Hf3ScN (#63) | PET-OMAD-S (machine-learned potential) | formation energy per atom: -0.78 eV atom⁻¹
ordered Bi2Se0.5S1.5Te (#6) | LDA | hole conductivity effective mass (directional harmonic mean): 0.794 m₀
KSnF3 (#11) | HSE06 | calculated band gap Eg: 4.47 eV
Y2MnRe3Al4C2 (#69) | r2SCAN | density of electronic states g(E) within roughly 0.4 eV on either side of the Fermi level: 0.430 states/eV per atom | spin polarisation in the vicinity of the Fermi level: -8.93 % | maximum atom-resolved spin moment: 2.463 μ_B
TiPtO4 (I41md) | HSE06 | ρ_calc: 8.050 g/cm^3 | average nearest-neighbor distance: 1.939 angstrom | lattice parameter a: 6.469 angstrom | c: 6.052 angstrom | Ti-site bond length averaged over the 6 nearest neighbours: 1.948 angstrom
ordered Mg0.5Zn0.5S0.75Se0.25 (#156), [11-20] axis strained uniaxially by +1% | r2SCAN | total (electronic + ionic) dielectric constant: 7.8
TiRh2Ge2 (I4/mmm), +3% biaxial strain in the (001) plane | LDA | calculated band gap Eg: 0.00 eV
ordered AlP0.5As0.5 (#12), lattice fixed to that of Ga2PAs | TPSSh | calculated Eg (direct): 1.127 eV
LaAgTe (P4/nmm), -1.5% uniaxial strain along [100] | PET-MAD-S 1.6 (machine-learned potential) | wavenumber of the lowest-lying optical phonon at the Brillouin zone centre (negative if imaginary): 33.66 1/cm
Ti4Zr4Bi3Sb (#38) | LDA (remark: doubtful: it includes the strain energy of another functional's geometry) | E_mix (ref. TiZrBi and TiZrSb, both I4/mmm): 2.112 meV per atom
SrCr2C2 (#139), -1% (001) biaxial strain | vdW-DF-cx | magnetic moment per atom: 0.16 μ_B/atom
Mg5TaO6 (#12) | MACE-MPA-0 (machine-learned potential) (remark: without LO-TO splitting) | highest Γ-point phonon frequency: 623 1/cm
Y2RuFeZn (Imm2) | PBEsol | K0: 99 GPa
ZrTiAgIn (#99) | PBEsol | formation energy per atom: -0.16 eV atom⁻¹
MgCu2SnSe4 (I-4), +4.5% shear strain between [110] and [001] | SevenNet-0 (machine-learned potential) | wavenumber of the lowest-lying optical phonon at the Brillouin zone centre (negative if imaginary): 47.14 1/cm
Ti3ReNi2 (#123) | r²SCAN+rVV10 | formation energy per atom: -0.42 eV atom⁻¹